Simulation summary

| compound | space group | functional | density of states within about 0.2 eV of the Fermi energy [states/eV per atom] | avg. Fermi velocity v_F [10⁵ m/s] |
|---|---|---|---|---|
| orthorhombic MoRhAl | Pmmm, #47 | DFT (PBEsol) | 1.066 | 3.909 |